Relaxed structures from a DFT study of atomic I adsorbed on Si-terminated tetragonal WSi2(112) precovered with 5.6 I per nm²

They can include metastable forms and reference structures, such as a clean host or a free molecule. Learned potentials proposed many of the starting structures, and made any amorphous part.

A slab (I8Si60W24), relaxed in rev-vdW-DF2 with the first 48 atoms held:
92
Lattice="12.8777 0 0 -3.2607 9.6582 0 0 0 25" pbc="T T F"
Si 3.079 3.092 6
Si 9.518 3.092 6
Si -0.154 6.311 6
Si 6.285 6.311 6
Si 3.051 9.531 6
Si 9.49 9.531 6
Si 5.51 2.3 6.67
Si 11.949 2.3 6.67
Si 2.276 5.519 6.67
Si 8.715 5.519 6.67
Si -0.957 8.739 6.67
Si 5.482 8.739 6.67
W 1.479 1.485 7.322
W 7.918 1.485 7.322
W 4.685 4.705 7.322
W 11.124 4.705 7.322
W 1.451 7.924 7.322
W 7.89 7.924 7.322
Si 3.887 0.671 7.973
Si 10.326 0.671 7.973
Si 0.654 3.89 7.973
Si 7.093 3.89 7.973
Si 3.86 7.109 7.973
Si 10.299 7.109 7.973
Si 3.085 3.098 8.643
Si 9.524 3.098 8.643
Si -0.148 6.317 8.643
Si 6.29 6.317 8.643
Si 3.057 9.537 8.643
Si 9.496 9.537 8.643
W 5.493 2.283 9.294
W 11.932 2.283 9.294
W 2.26 5.503 9.294
W 8.699 5.503 9.294
W -0.973 8.722 9.294
W 5.465 8.722 9.294
Si 1.462 1.468 9.946
Si 7.901 1.468 9.946
Si 4.668 4.688 9.946
Si 11.107 4.688 9.946
Si 1.435 7.907 9.946
Si 7.874 7.907 9.946
Si 3.893 0.676 10.616
Si 10.332 0.676 10.616
Si 0.66 3.896 10.616
Si 7.099 3.896 10.616
Si 3.866 7.115 10.616
Si 10.304 7.115 10.616
W 9.507 3.1 11.248
W 6.28 6.316 11.249
W 3.102 3.099 11.304
W 3.06 9.534 11.26
W 9.496 9.529 11.277
W -0.156 6.32 11.364
Si 5.501 2.315 11.894
Si 11.91 2.311 11.87
Si 8.714 5.512 11.879
Si 5.502 8.759 11.864
Si 2.316 5.485 12.028
Si -0.966 8.684 12.032
Si 1.44 1.456 12.568
Si 4.696 4.729 12.685
Si 1.442 7.985 12.7
Si 7.9 1.452 12.768
Si 11.106 4.711 12.781
Si 7.84 7.897 12.75
W 10.367 0.709 13.144
W 0.642 3.811 13.088
W 7.109 3.903 13.133
W 3.953 7.22 13.147
W 3.924 0.75 13.182
W 10.181 7.114 13.167
Si 9.447 3.091 13.836
Si 6.201 6.261 13.85
Si 3.031 9.478 13.883
Si 9.451 9.487 13.913
Si 2.808 2.953 13.99
Si 0.531 6.035 14.058
Si 5.827 2.161 14.497
Si 11.847 2.509 14.49
Si 8.513 5.695 14.499
Si 5.654 8.796 14.487
Si 2.11 0.154 14.786
Si 2.616 6.562 15.121
I -1.316 6.958 15.63
I 3.459 4.503 16.43
I 11.404 2.856 16.94
I 6.169 2.073 16.981
I 8.329 5.621 16.995
I 5.845 8.782 16.962
I 1.96 7.956 17.097
I 1.907 0.857 17.181

A slab (I8Si60W24), relaxed in rev-vdW-DF2 with the first 48 atoms held:
92
Lattice="12.8777 0 0 -3.2607 9.6582 0 0 0 25" pbc="T T F"
Si 3.079 3.092 6
Si 9.518 3.092 6
Si -0.154 6.311 6
Si 6.285 6.311 6
Si 3.051 9.531 6
Si 9.49 9.531 6
Si 5.51 2.3 6.67
Si 11.949 2.3 6.67
Si 2.276 5.519 6.67
Si 8.715 5.519 6.67
Si -0.957 8.739 6.67
Si 5.482 8.739 6.67
W 1.479 1.485 7.322
W 7.918 1.485 7.322
W 4.685 4.705 7.322
W 11.124 4.705 7.322
W 1.451 7.924 7.322
W 7.89 7.924 7.322
Si 3.887 0.671 7.973
Si 10.326 0.671 7.973
Si 0.654 3.89 7.973
Si 7.093 3.89 7.973
Si 3.86 7.109 7.973
Si 10.299 7.109 7.973
Si 3.085 3.098 8.643
Si 9.524 3.098 8.643
Si -0.148 6.317 8.643
Si 6.29 6.317 8.643
Si 3.057 9.537 8.643
Si 9.496 9.537 8.643
W 5.493 2.283 9.294
W 11.932 2.283 9.294
W 2.26 5.503 9.294
W 8.699 5.503 9.294
W -0.973 8.722 9.294
W 5.465 8.722 9.294
Si 1.462 1.468 9.946
Si 7.901 1.468 9.946
Si 4.668 4.688 9.946
Si 11.107 4.688 9.946
Si 1.435 7.907 9.946
Si 7.874 7.907 9.946
Si 3.893 0.676 10.616
Si 10.332 0.676 10.616
Si 0.66 3.896 10.616
Si 7.099 3.896 10.616
Si 3.866 7.115 10.616
Si 10.304 7.115 10.616
W 3.072 3.102 11.282
W 9.506 3.101 11.26
W -0.157 6.289 11.292
W 6.292 6.287 11.272
W 3.061 9.537 11.259
W 9.492 9.529 11.283
Si 5.507 2.292 11.888
Si 11.9 2.314 11.863
Si 2.279 5.514 11.877
Si 8.647 5.556 11.884
Si -0.967 8.726 11.886
Si 5.495 8.729 11.876
Si 7.924 1.491 12.628
Si 11.261 4.644 12.655
Si 4.692 4.665 12.721
Si 1.491 1.458 12.757
Si 1.46 7.899 12.757
Si 7.882 7.893 12.822
W 3.912 0.673 13.119
W 3.885 7.13 13.106
W 10.318 0.697 13.166
W 10.357 7.161 13.229
W 7.101 3.82 13.304
W 0.725 3.914 13.271
Si 3.148 3.025 13.895
Si -0.087 6.297 13.889
Si 6.202 6.448 13.867
Si 3.079 9.436 13.854
Si 9.511 9.427 13.874
Si 9.374 4.813 14.038
Si 12.179 1.991 14.284
Si 5.657 2.012 14.514
Si 2.646 5.424 14.479
Si -0.62 8.664 14.493
Si 5.551 8.765 14.521
Si 9.222 2.532 14.552
I 6.427 4.937 15.897
I 9.85 6.394 16.001
I 0.194 3.262 16.223
I 5.435 1.709 17.008
I 2.533 5.797 16.978
I 5.63 8.473 17.012
I -0.8 8.921 16.997
I 9.267 2.611 17.09

A slab (I8Si60W24), relaxed in rev-vdW-DF2 with the first 48 atoms held:
92
Lattice="12.8777 0 0 -3.2607 9.6582 0 0 0 25" pbc="T T F"
Si 3.079 3.092 6
Si 9.518 3.092 6
Si -0.154 6.311 6
Si 6.285 6.311 6
Si 3.051 9.531 6
Si 9.49 9.531 6
Si 5.51 2.3 6.67
Si 11.949 2.3 6.67
Si 2.276 5.519 6.67
Si 8.715 5.519 6.67
Si -0.957 8.739 6.67
Si 5.482 8.739 6.67
W 1.479 1.485 7.322
W 7.918 1.485 7.322
W 4.685 4.705 7.322
W 11.124 4.705 7.322
W 1.451 7.924 7.322
W 7.89 7.924 7.322
Si 3.887 0.671 7.973
Si 10.326 0.671 7.973
Si 0.654 3.89 7.973
Si 7.093 3.89 7.973
Si 3.86 7.109 7.973
Si 10.299 7.109 7.973
Si 3.085 3.098 8.643
Si 9.524 3.098 8.643
Si -0.148 6.317 8.643
Si 6.29 6.317 8.643
Si 3.057 9.537 8.643
Si 9.496 9.537 8.643
W 5.493 2.283 9.294
W 11.932 2.283 9.294
W 2.26 5.503 9.294
W 8.699 5.503 9.294
W -0.973 8.722 9.294
W 5.465 8.722 9.294
Si 1.462 1.468 9.946
Si 7.901 1.468 9.946
Si 4.668 4.688 9.946
Si 11.107 4.688 9.946
Si 1.435 7.907 9.946
Si 7.874 7.907 9.946
Si 3.893 0.676 10.616
Si 10.332 0.676 10.616
Si 0.66 3.896 10.616
Si 7.099 3.896 10.616
Si 3.866 7.115 10.616
Si 10.304 7.115 10.616
W 6.29 6.309 11.247
W 3.073 3.094 11.29
W 9.521 3.089 11.286
W -0.177 6.324 11.296
W 3.059 9.521 11.261
W 9.479 9.523 11.295
Si 5.524 2.291 11.876
Si 11.95 2.284 11.887
Si 8.669 5.536 11.851
Si -0.957 8.731 11.886
Si 5.444 8.767 11.87
Si 2.267 5.483 11.998
Si 1.43 7.942 12.595
Si 7.893 1.432 12.749
Si 4.691 4.746 12.667
Si 11.099 4.681 12.74
Si 7.987 7.867 12.675
Si 1.481 1.49 12.784
W 3.939 0.659 13.124
W 0.609 3.883 13.17
W 7.107 3.906 13.172
W 3.881 7.141 13.157
W 10.358 0.722 13.266
W 10.371 7.129 13.301
Si 3.422 2.955 13.831
Si 9.457 3.033 13.854
Si -0.139 6.253 13.904
Si 3.021 9.443 13.879
Si 9.472 9.58 13.869
Si 6.063 8.06 14.096
Si 8.845 5.321 14.29
Si 5.86 2.081 14.529
Si 11.808 2.606 14.506
Si 5.913 5.771 14.517
Si -1.087 9.179 14.516
Si 2.075 6.716 14.789
I 2.025 3.892 15.731
I 9.582 0.018 16.043
I 9.599 6.669 16.252
I 1.822 0.029 16.993
I 5.816 1.84 17.024
I 11.523 2.959 17.013
I 5.573 5.718 17.017
I 1.797 7.462 17.157

A slab (I8Si60W24), relaxed in rev-vdW-DF2 with the first 48 atoms held:
92
Lattice="12.8777 0 0 -3.2607 9.6582 0 0 0 25" pbc="T T F"
Si 3.079 3.092 6
Si 9.518 3.092 6
Si -0.154 6.311 6
Si 6.285 6.311 6
Si 3.051 9.531 6
Si 9.49 9.531 6
Si 5.51 2.3 6.67
Si 11.949 2.3 6.67
Si 2.276 5.519 6.67
Si 8.715 5.519 6.67
Si -0.957 8.739 6.67
Si 5.482 8.739 6.67
W 1.479 1.485 7.322
W 7.918 1.485 7.322
W 4.685 4.705 7.322
W 11.124 4.705 7.322
W 1.451 7.924 7.322
W 7.89 7.924 7.322
Si 3.887 0.671 7.973
Si 10.326 0.671 7.973
Si 0.654 3.89 7.973
Si 7.093 3.89 7.973
Si 3.86 7.109 7.973
Si 10.299 7.109 7.973
Si 3.085 3.098 8.643
Si 9.524 3.098 8.643
Si -0.148 6.317 8.643
Si 6.29 6.317 8.643
Si 3.057 9.537 8.643
Si 9.496 9.537 8.643
W 5.493 2.283 9.294
W 11.932 2.283 9.294
W 2.26 5.503 9.294
W 8.699 5.503 9.294
W -0.973 8.722 9.294
W 5.465 8.722 9.294
Si 1.462 1.468 9.946
Si 7.901 1.468 9.946
Si 4.668 4.688 9.946
Si 11.107 4.688 9.946
Si 1.435 7.907 9.946
Si 7.874 7.907 9.946
Si 3.893 0.676 10.616
Si 10.332 0.676 10.616
Si 0.66 3.896 10.616
Si 7.099 3.896 10.616
Si 3.866 7.115 10.616
Si 10.304 7.115 10.616
W 3.061 9.524 11.25
W 3.086 3.09 11.271
W 9.52 3.079 11.272
W -0.164 6.33 11.298
W 6.278 6.318 11.255
W 9.475 9.537 11.285
Si 5.523 2.265 11.892
Si 11.92 2.29 11.896
Si 2.267 5.524 11.886
Si 8.713 5.545 11.88
Si 5.523 8.685 11.879
Si -0.966 8.723 12
Si 1.452 1.509 12.588
Si 7.867 1.567 12.65
Si 4.676 4.695 12.683
Si 1.475 7.982 12.682
Si 11.078 4.685 12.809
Si 7.826 7.896 12.819
W 0.682 3.88 13.124
W 7.099 3.943 13.129
W 3.929 0.746 13.19
W 3.856 7.104 13.169
W 10.254 7.106 13.168
W 10.402 0.714 13.284
Si 0.102 6.173 13.813
Si 3.027 3.079 13.86
Si 9.415 3.13 13.886
Si 6.143 6.3 13.904
Si 9.498 9.479 13.872
Si 4.803 9.308 14.087
Si 5.448 2.581 14.479
Si 11.798 2.697 14.507
Si 2.508 5.385 14.543
Si 8.471 5.788 14.481
Si 2.503 9.229 14.543
Si 2.081 0.313 14.776
I -1.254 7.091 15.732
I 6.423 9.635 16.041
I 5.56 2.924 16.929
I 11.368 3.204 16.951
I 2.228 5.045 17.004
I 8.266 5.989 16.993
I 2.348 8.778 16.997
I 1.753 0.99 17.154

A slab (I8Si60W24), relaxed in rev-vdW-DF2 with the first 48 atoms held:
92
Lattice="12.8777 0 0 -3.2607 9.6582 0 0 0 25" pbc="T T F"
Si 3.079 3.092 6
Si 9.518 3.092 6
Si -0.154 6.311 6
Si 6.285 6.311 6
Si 3.051 9.531 6
Si 9.49 9.531 6
Si 5.51 2.3 6.67
Si 11.949 2.3 6.67
Si 2.276 5.519 6.67
Si 8.715 5.519 6.67
Si -0.957 8.739 6.67
Si 5.482 8.739 6.67
W 1.479 1.485 7.322
W 7.918 1.485 7.322
W 4.685 4.705 7.322
W 11.124 4.705 7.322
W 1.451 7.924 7.322
W 7.89 7.924 7.322
Si 3.887 0.671 7.973
Si 10.326 0.671 7.973
Si 0.654 3.89 7.973
Si 7.093 3.89 7.973
Si 3.86 7.109 7.973
Si 10.299 7.109 7.973
Si 3.085 3.098 8.643
Si 9.524 3.098 8.643
Si -0.148 6.317 8.643
Si 6.29 6.317 8.643
Si 3.057 9.537 8.643
Si 9.496 9.537 8.643
W 5.493 2.283 9.294
W 11.932 2.283 9.294
W 2.26 5.503 9.294
W 8.699 5.503 9.294
W -0.973 8.722 9.294
W 5.465 8.722 9.294
Si 1.462 1.468 9.946
Si 7.901 1.468 9.946
Si 4.668 4.688 9.946
Si 11.107 4.688 9.946
Si 1.435 7.907 9.946
Si 7.874 7.907 9.946
Si 3.893 0.676 10.616
Si 10.332 0.676 10.616
Si 0.66 3.896 10.616
Si 7.099 3.896 10.616
Si 3.866 7.115 10.616
Si 10.304 7.115 10.616
W 3.094 3.102 11.265
W 9.52 3.076 11.26
W -0.14 6.314 11.253
W 6.272 6.322 11.26
W 3.06 9.515 11.281
W 9.473 9.527 11.27
Si 5.525 2.304 11.893
Si 11.933 2.286 11.883
Si 2.27 5.516 11.889
Si 8.684 5.515 11.91
Si -0.941 8.729 11.871
Si 5.411 8.777 11.893
Si 4.704 4.725 12.634
Si 8.018 7.856 12.625
Si 1.465 1.452 12.763
Si 7.925 1.478 12.808
Si 11.117 4.668 12.762
Si 1.435 7.88 12.757
W 3.888 0.692 13.116
W 0.673 3.89 13.117
W 10.37 7.12 13.142
W 10.387 0.732 13.249
W 7.113 3.927 13.188
W 3.866 7.042 13.293
Si 9.518 3.05 13.85
Si 6.202 0.062 13.857
Si 3.091 3.019 13.854
Si -0.146 6.238 13.864
Si 9.545 9.451 13.876
Si 6.153 8.035 14.039
Si -0.566 2.189 14.489
Si 5.51 2.39 14.54
Si 2.359 5.288 14.511
Si 9.127 5.346 14.514
Si -0.765 8.677 14.486
Si 6 5.758 14.571
I 3.22 8.22 15.862
I 9.854 0.001 15.999
I 9.648 5.048 16.946
I 5.458 2.028 17.021
I -0.324 2.073 16.984
I 2.031 5.083 16.998
I -0.81 8.588 16.981
I 5.867 5.853 17.084

A slab (I8Si60W24), relaxed in rev-vdW-DF2 with the first 48 atoms held:
92
Lattice="12.8777 0 0 -3.2607 9.6582 0 0 0 25" pbc="T T F"
Si 3.079 3.092 6
Si 9.518 3.092 6
Si -0.154 6.311 6
Si 6.285 6.311 6
Si 3.051 9.531 6
Si 9.49 9.531 6
Si 5.51 2.3 6.67
Si 11.949 2.3 6.67
Si 2.276 5.519 6.67
Si 8.715 5.519 6.67
Si -0.957 8.739 6.67
Si 5.482 8.739 6.67
W 1.479 1.485 7.322
W 7.918 1.485 7.322
W 4.685 4.705 7.322
W 11.124 4.705 7.322
W 1.451 7.924 7.322
W 7.89 7.924 7.322
Si 3.887 0.671 7.973
Si 10.326 0.671 7.973
Si 0.654 3.89 7.973
Si 7.093 3.89 7.973
Si 3.86 7.109 7.973
Si 10.299 7.109 7.973
Si 3.085 3.098 8.643
Si 9.524 3.098 8.643
Si -0.148 6.317 8.643
Si 6.29 6.317 8.643
Si 3.057 9.537 8.643
Si 9.496 9.537 8.643
W 5.493 2.283 9.294
W 11.932 2.283 9.294
W 2.26 5.503 9.294
W 8.699 5.503 9.294
W -0.973 8.722 9.294
W 5.465 8.722 9.294
Si 1.462 1.468 9.946
Si 7.901 1.468 9.946
Si 4.668 4.688 9.946
Si 11.107 4.688 9.946
Si 1.435 7.907 9.946
Si 7.874 7.907 9.946
Si 3.893 0.676 10.616
Si 10.332 0.676 10.616
Si 0.66 3.896 10.616
Si 7.099 3.896 10.616
Si 3.866 7.115 10.616
Si 10.304 7.115 10.616
W 3.054 9.53 11.245
W 3.085 3.089 11.258
W 9.496 3.102 11.267
W -0.153 6.32 11.297
W 6.29 6.298 11.281
W 9.495 9.531 11.273
Si 5.466 2.337 11.877
Si 11.946 2.309 11.88
Si 2.301 5.518 11.891
Si 8.72 5.497 11.894
Si 5.449 8.744 11.899
Si -0.967 8.704 11.995
Si 1.455 1.499 12.586
Si 8.004 1.424 12.651
Si 7.863 7.902 12.725
Si 1.474 7.974 12.662
Si 4.674 4.672 12.77
Si 11.098 4.675 12.832
W 10.391 0.695 13.149
W 0.7 3.867 13.129
W 3.9 0.705 13.151
W 3.892 7.144 13.185
W 10.25 7.102 13.17
W 7.123 3.936 13.265
Si 0.171 6.157 13.821
Si 3.045 3.006 13.876
Si 9.488 3.067 13.873
Si 6.224 6.32 13.865
Si 9.461 9.481 13.897
Si 6.093 1.605 14.089
Si 11.836 2.557 14.502
Si 2.63 5.308 14.532
Si 8.562 5.808 14.509
Si 5.695 8.739 14.502
Si 2.664 8.974 14.541
Si 2.07 0.269 14.762
I -1.214 7.085 15.715
I 6.339 3.226 16.027
I 11.266 2.991 16.935
I 2.592 5.066 17.024
I 8.449 5.984 17.028
I 2.03 8.941 16.974
I 5.851 8.9 16.975
I 1.716 1.025 17.115

A slab (I8Si60W24), relaxed in rev-vdW-DF2 with the first 48 atoms held:
92
Lattice="12.8777 0 0 -3.2607 9.6582 0 0 0 25" pbc="T T F"
Si 3.079 3.092 6
Si 9.518 3.092 6
Si -0.154 6.311 6
Si 6.285 6.311 6
Si 3.051 9.531 6
Si 9.49 9.531 6
Si 5.51 2.3 6.67
Si 11.949 2.3 6.67
Si 2.276 5.519 6.67
Si 8.715 5.519 6.67
Si -0.957 8.739 6.67
Si 5.482 8.739 6.67
W 1.479 1.485 7.322
W 7.918 1.485 7.322
W 4.685 4.705 7.322
W 11.124 4.705 7.322
W 1.451 7.924 7.322
W 7.89 7.924 7.322
Si 3.887 0.671 7.973
Si 10.326 0.671 7.973
Si 0.654 3.89 7.973
Si 7.093 3.89 7.973
Si 3.86 7.109 7.973
Si 10.299 7.109 7.973
Si 3.085 3.098 8.643
Si 9.524 3.098 8.643
Si -0.148 6.317 8.643
Si 6.29 6.317 8.643
Si 3.057 9.537 8.643
Si 9.496 9.537 8.643
W 5.493 2.283 9.294
W 11.932 2.283 9.294
W 2.26 5.503 9.294
W 8.699 5.503 9.294
W -0.973 8.722 9.294
W 5.465 8.722 9.294
Si 1.462 1.468 9.946
Si 7.901 1.468 9.946
Si 4.668 4.688 9.946
Si 11.107 4.688 9.946
Si 1.435 7.907 9.946
Si 7.874 7.907 9.946
Si 3.893 0.676 10.616
Si 10.332 0.676 10.616
Si 0.66 3.896 10.616
Si 7.099 3.896 10.616
Si 3.866 7.115 10.616
Si 10.304 7.115 10.616
W 3.054 9.531 11.245
W 3.085 3.089 11.258
W 9.497 3.102 11.267
W -0.153 6.32 11.297
W 6.29 6.298 11.281
W 9.495 9.531 11.273
Si 5.466 2.337 11.877
Si 11.946 2.309 11.88
Si 2.301 5.518 11.891
Si 8.72 5.497 11.894
Si 5.449 8.744 11.899
Si -0.967 8.704 11.995
Si 1.454 1.499 12.586
Si 8.004 1.425 12.651
Si 7.863 7.902 12.725
Si 1.475 7.974 12.662
Si 4.674 4.672 12.769
Si 11.098 4.675 12.832
W 10.391 0.695 13.149
W 0.701 3.867 13.129
W 3.9 0.705 13.152
W 3.892 7.144 13.185
W 10.25 7.103 13.17
W 7.123 3.936 13.265
Si 0.17 6.157 13.821
Si 3.045 3.006 13.876
Si 9.488 3.067 13.873
Si 6.224 6.32 13.866
Si 9.462 9.481 13.897
Si 6.093 1.606 14.089
Si 11.836 2.558 14.502
Si 2.629 5.309 14.532
Si 8.562 5.809 14.509
Si 5.697 8.738 14.503
Si 2.665 8.974 14.54
Si 2.069 0.272 14.763
I -1.214 7.089 15.714
I 6.339 3.227 16.027
I 11.266 2.994 16.934
I 2.591 5.067 17.024
I 8.449 5.985 17.028
I 2.03 8.941 16.973
I 5.85 8.902 16.975
I 1.716 1.027 17.116

A slab (I8Si60W24), relaxed in rev-vdW-DF2 with the first 48 atoms held:
92
Lattice="12.8777 0 0 -3.2607 9.6582 0 0 0 25" pbc="T T F"
Si 3.079 3.092 6
Si 9.518 3.092 6
Si -0.154 6.311 6
Si 6.285 6.311 6
Si 3.051 9.531 6
Si 9.49 9.531 6
Si 5.51 2.3 6.67
Si 11.949 2.3 6.67
Si 2.276 5.519 6.67
Si 8.715 5.519 6.67
Si -0.957 8.739 6.67
Si 5.482 8.739 6.67
W 1.479 1.485 7.322
W 7.918 1.485 7.322
W 4.685 4.705 7.322
W 11.124 4.705 7.322
W 1.451 7.924 7.322
W 7.89 7.924 7.322
Si 3.887 0.671 7.973
Si 10.326 0.671 7.973
Si 0.654 3.89 7.973
Si 7.093 3.89 7.973
Si 3.86 7.109 7.973
Si 10.299 7.109 7.973
Si 3.085 3.098 8.643
Si 9.524 3.098 8.643
Si -0.148 6.317 8.643
Si 6.29 6.317 8.643
Si 3.057 9.537 8.643
Si 9.496 9.537 8.643
W 5.493 2.283 9.294
W 11.932 2.283 9.294
W 2.26 5.503 9.294
W 8.699 5.503 9.294
W -0.973 8.722 9.294
W 5.465 8.722 9.294
Si 1.462 1.468 9.946
Si 7.901 1.468 9.946
Si 4.668 4.688 9.946
Si 11.107 4.688 9.946
Si 1.435 7.907 9.946
Si 7.874 7.907 9.946
Si 3.893 0.676 10.616
Si 10.332 0.676 10.616
Si 0.66 3.896 10.616
Si 7.099 3.896 10.616
Si 3.866 7.115 10.616
Si 10.304 7.115 10.616
W 3.054 9.53 11.245
W 3.085 3.089 11.258
W 9.497 3.102 11.267
W -0.153 6.32 11.297
W 6.29 6.298 11.281
W 9.495 9.531 11.273
Si 5.466 2.337 11.877
Si 11.946 2.309 11.88
Si 2.301 5.518 11.891
Si 8.72 5.497 11.894
Si 5.449 8.744 11.899
Si -0.967 8.704 11.995
Si 1.454 1.499 12.586
Si 8.004 1.424 12.651
Si 7.863 7.902 12.725
Si 1.475 7.974 12.662
Si 4.674 4.672 12.769
Si 11.098 4.675 12.832
W 10.391 0.695 13.149
W 0.701 3.867 13.129
W 3.9 0.705 13.152
W 3.892 7.144 13.185
W 10.25 7.103 13.17
W 7.123 3.936 13.265
Si 0.17 6.157 13.821
Si 3.045 3.006 13.876
Si 9.488 3.067 13.873
Si 6.224 6.32 13.865
Si 9.462 9.481 13.897
Si 6.093 1.605 14.089
Si 11.836 2.558 14.502
Si 2.629 5.309 14.532
Si 8.561 5.809 14.509
Si 5.696 8.738 14.503
Si 2.665 8.974 14.54
Si 2.07 0.272 14.763
I -1.214 7.089 15.714
I 6.339 3.227 16.027
I 11.266 2.993 16.935
I 2.591 5.067 17.024
I 8.45 5.985 17.028
I 2.03 8.941 16.973
I 5.851 8.901 16.975
I 1.716 1.027 17.116

A slab (I8Si60W24), relaxed in rev-vdW-DF2 with the first 48 atoms held:
92
Lattice="12.8777 0 0 -3.2607 9.6582 0 0 0 25" pbc="T T F"
Si 3.079 3.092 6
Si 9.518 3.092 6
Si -0.154 6.311 6
Si 6.285 6.311 6
Si 3.051 9.531 6
Si 9.49 9.531 6
Si 5.51 2.3 6.67
Si 11.949 2.3 6.67
Si 2.276 5.519 6.67
Si 8.715 5.519 6.67
Si -0.957 8.739 6.67
Si 5.482 8.739 6.67
W 1.479 1.485 7.322
W 7.918 1.485 7.322
W 4.685 4.705 7.322
W 11.124 4.705 7.322
W 1.451 7.924 7.322
W 7.89 7.924 7.322
Si 3.887 0.671 7.973
Si 10.326 0.671 7.973
Si 0.654 3.89 7.973
Si 7.093 3.89 7.973
Si 3.86 7.109 7.973
Si 10.299 7.109 7.973
Si 3.085 3.098 8.643
Si 9.524 3.098 8.643
Si -0.148 6.317 8.643
Si 6.29 6.317 8.643
Si 3.057 9.537 8.643
Si 9.496 9.537 8.643
W 5.493 2.283 9.294
W 11.932 2.283 9.294
W 2.26 5.503 9.294
W 8.699 5.503 9.294
W -0.973 8.722 9.294
W 5.465 8.722 9.294
Si 1.462 1.468 9.946
Si 7.901 1.468 9.946
Si 4.668 4.688 9.946
Si 11.107 4.688 9.946
Si 1.435 7.907 9.946
Si 7.874 7.907 9.946
Si 3.893 0.676 10.616
Si 10.332 0.676 10.616
Si 0.66 3.896 10.616
Si 7.099 3.896 10.616
Si 3.866 7.115 10.616
Si 10.304 7.115 10.616
W 3.093 3.094 11.253
W 9.506 3.103 11.26
W -0.171 6.308 11.27
W 6.293 6.296 11.28
W 3.066 9.541 11.264
W 9.492 9.515 11.259
Si 5.504 2.296 11.889
Si 11.917 2.295 11.91
Si 2.292 5.511 11.871
Si 8.644 5.558 11.893
Si -0.971 8.725 11.883
Si 5.498 8.743 11.893
Si 7.937 1.505 12.634
Si 11.252 4.636 12.624
Si 1.473 1.448 12.762
Si 4.668 4.661 12.756
Si 1.437 7.891 12.765
Si 7.898 7.916 12.809
W 3.906 0.671 13.117
W 0.725 3.901 13.142
W 3.861 7.13 13.117
W 10.347 0.707 13.188
W 10.361 7.171 13.248
W 7.099 3.823 13.294
Si 9.491 9.488 13.849
Si 3.087 3.019 13.864
Si -0.098 6.231 13.876
Si 6.176 6.501 13.857
Si 3.064 9.457 13.853
Si 9.388 4.814 14.037
Si -0.516 2.125 14.514
Si 5.595 2.067 14.511
Si 2.469 5.457 14.486
Si -0.591 8.627 14.489
Si 5.483 8.829 14.54
Si 9.237 2.538 14.572
I 6.449 4.998 15.862
I 9.821 6.443 15.996
I 0.009 1.831 16.945
I 5.269 1.86 16.999
I 2.424 5.37 16.981
I -0.353 8.51 16.984
I 5.432 8.468 17.022
I 9.106 2.637 17.086

A slab (I7Si60W24), relaxed in rev-vdW-DF2 with the first 48 atoms held:
91
Lattice="12.8777 0 0 -3.2607 9.6582 0 0 0 25" pbc="T T F"
Si 3.079 3.092 6
Si 9.518 3.092 6
Si -0.154 6.311 6
Si 6.285 6.311 6
Si 3.051 9.531 6
Si 9.49 9.531 6
Si 5.51 2.3 6.67
Si 11.949 2.3 6.67
Si 2.276 5.519 6.67
Si 8.715 5.519 6.67
Si -0.957 8.739 6.67
Si 5.482 8.739 6.67
W 1.479 1.485 7.322
W 7.918 1.485 7.322
W 4.685 4.705 7.322
W 11.124 4.705 7.322
W 1.451 7.924 7.322
W 7.89 7.924 7.322
Si 3.887 0.671 7.973
Si 10.326 0.671 7.973
Si 0.654 3.89 7.973
Si 7.093 3.89 7.973
Si 3.86 7.109 7.973
Si 10.299 7.109 7.973
Si 3.085 3.098 8.643
Si 9.524 3.098 8.643
Si -0.148 6.317 8.643
Si 6.29 6.317 8.643
Si 3.057 9.537 8.643
Si 9.496 9.537 8.643
W 5.493 2.283 9.294
W 11.932 2.283 9.294
W 2.26 5.503 9.294
W 8.699 5.503 9.294
W -0.973 8.722 9.294
W 5.465 8.722 9.294
Si 1.462 1.468 9.946
Si 7.901 1.468 9.946
Si 4.668 4.688 9.946
Si 11.107 4.688 9.946
Si 1.435 7.907 9.946
Si 7.874 7.907 9.946
Si 3.893 0.676 10.616
Si 10.332 0.676 10.616
Si 0.66 3.896 10.616
Si 7.099 3.896 10.616
Si 3.866 7.115 10.616
Si 10.304 7.115 10.616
W 3.078 3.09 11.276
W 9.52 3.079 11.277
W -0.163 6.321 11.279
W 6.276 6.319 11.257
W 3.062 9.521 11.256
W 9.475 9.539 11.289
Si 5.519 2.263 11.894
Si 11.922 2.289 11.891
Si 2.263 5.532 11.873
Si 8.713 5.544 11.879
Si 5.524 8.69 11.875
Si -0.969 8.722 11.994
Si 1.45 1.513 12.594
Si 7.864 1.562 12.646
Si 4.675 4.688 12.68
Si 1.462 7.97 12.694
Si 11.076 4.687 12.81
Si 7.826 7.896 12.822
W 7.096 3.938 13.135
W 3.926 0.739 13.191
W 0.685 3.899 13.153
W 3.871 7.114 13.168
W 10.258 7.103 13.174
W 10.4 0.711 13.287
Si 0.04 6.222 13.803
Si 3.04 3.064 13.874
Si 9.408 3.129 13.886
Si 6.158 6.301 13.892
Si 9.496 9.479 13.873
Si 4.813 9.316 14.105
Si 2.473 5.411 14.363
Si 5.455 2.567 14.491
Si 11.769 2.701 14.495
Si 8.47 5.781 14.483
Si 2.513 9.215 14.53
Si 2.085 0.306 14.786
I -1.299 7.129 15.765
I 6.441 9.641 16.06
I 11.461 3.237 16.948
I 2.321 8.433 16.942
I 5.463 2.809 16.971
I 8.238 5.924 16.994
I 1.799 1.075 17.148
